Compound, Space group, Case, Theory, Remark, Result
monoclinic HfO₂, -, "Ba dopant on a Hf site (Ba_Hf), total magnetic moment 0 μB for q = 0 and 1 μB for q = -1", DD-r2SCAN, one charge is never the lowest (negative U); such values missed their lab check, vertical emission energy if radiative (electron capture at charge 0) 0.46 eV
4H-SiC, "P6₃mc, hexagonal", "C vacancy paired with an As dopant on a Si site (V_C–As_Si), on a hexagonal Si lattice site and a quasi-cubic C lattice site, total spin moment 1 μB in the 0 charge state and 0 μB in the -1 charge state", DD-r2SCAN, such values missed their lab check, vertical emission energy if radiative (electron capture at charge 0) 0.33 eV; vertical photoionization energy (electron release from charge -1) 1.48 eV; vertical emission energy if radiative (hole capture at charge -1) 2.02 eV; vertical photoionization energy (hole release from charge 0) 3.17 eV
α-GaN, -, "Ga vacancy paired with a Sn dopant on a Ga site (V_Ga–Sn_Ga), total magnetic moment 3 μB for q = +1 and 2 μB for q = 0", hybrid DFT (HSE06), the spin is unsure; such energies were too low in their lab check, vertical emission energy if radiative (electron capture at charge +1) 1.75 eV; vertical photoionization energy (electron release from charge 0) 2.92 eV; vertical emission energy if radiative (hole capture at charge 0) 0.29 eV; vertical photoionization energy (hole release from charge +1) 1.46 eV
zinc blende SiGe, -, "W at an interstitial site (Wᵢ), ordered alloy, total magnetic moment 1 μB for q = +1 and 0 μB for q = 0", DD-r2SCAN, such values missed their lab check, vertical emission energy if radiative (electron capture at charge +1) 0.74 eV; vertical photoionization energy (electron release from charge 0) 0.92 eV; vertical emission energy if radiative (hole capture at charge 0) 0.18 eV; vertical photoionization energy (hole release from charge +1) 0.36 eV